DFT results

rev-vdW-DF2//r2SCAN+rVV10 gives the reaction Sc(CF3COO)* + F* + CF3COOH(g) → Sc(CF3COO)2* + HF(g) at a top Sc atom (originally bonded to 5 F) on fivefold site on the (100) surface of ScF3 (1.62 nm² supercell) (remark: not checked against measurements; a state may be metastable; includes a rearrangement of the surface) a ΔE_uptake of the ligand of 0.04 eV.
ωB97M-V//r2SCAN+rVV10 predicts that the reaction Hf(acnac)* + F* + Hacnac(g) → Hf(acnac)2* + HF(g) (acnac = 4-iminopent-2-en-2-olate) at a top Hf atom (originally bonded to 6 F; already out on the surface, 6.3 Å from its lattice site) on fluorinated monoclinic HfO2(-111), with 18.3 F per nm² (in a rebuilt form of the surface, 1.31 nm² cell) (remark: not checked against measurements; the surface has many rebuilt forms, and lower ones may exist; the surface is metastable, as it has a lower form) has a ΔE_uptake of the ligand of -0.87 eV.
rev-vdW-DF2//r2SCAN+rVV10 gives the reaction Al(CF3COO)* + F* + CF3COOH(g) → Al(CF3COO)2* + HF(g) at a top Al atom (originally bonded to 3 O and 3 F) on fluorinated α-Al2O3 (0001) surface with an F coverage of 15.3 nm⁻² (1.37 nm² supercell) (remark: not checked against measurements; a state may be metastable) a ΔE_uptake of the ligand of 1.01 eV.
rev-vdW-DF2//r2SCAN+rVV10 gives the reaction MgCl2* + N2H4(g) → MgCl2(N2H4)* at a top Mg atom (originally bonded to 5 O) on bare MgO(100) surface (1.41 nm² supercell) (remark: not checked against measurements; a state may be metastable) a ΔE_uptake of the ligand of -1.03 eV.
RPBE//r2SCAN+rVV10 predicts that the reaction Ti(tfac)2* + Htfac(g) → Ti(tfac)3* + H* (on O) (tfac = trifluoroacetylacetonate) at a top Ti atom (originally bonded to 5 O) on clean TiO2(110) (rutile) (1.15 nm² supercell) (remark: not checked against measurements; a state may be metastable; crowded by its periodic images; sensitive to the slab's thickness) has a ΔE_uptake of the ligand of 0.84 eV.
HSE06-D3(BJ)//r2SCAN+rVV10 predicts that the reaction La(tfac)* + Cl* + Htfac(g) → La(tfac)2* + HCl(g) (tfac = trifluoroacetylacetonate) at a top La atom (originally bonded to 8 Cl) on LaCl3(10-10) slab (1.96 nm² supercell) (remark: not checked against measurements) has a ΔE_uptake of the ligand of -0.05 eV.
r2SCAN+rVV10 gives the reaction In(SCH3)2* + F* + CH3SH(g) → In(SCH3)3* + HF(g) at a top In atom (originally bonded to 6 F) on InF3(01-12) slab (1.17 nm² supercell) (remark: not checked against measurements; a state may be metastable) a ΔE_uptake of the ligand of 0.44 eV.
RPBE//r2SCAN+rVV10 predicts that the reaction Hf(C2H5)* + F* + C2H6(g) → Hf(C2H5)2* + HF(g) at a top Hf atom (originally bonded to 6 F) on HfF4(-111) (1.78 nm² cell) (remark: not checked against measurements) has a ΔE_uptake of the ligand of 2.63 eV.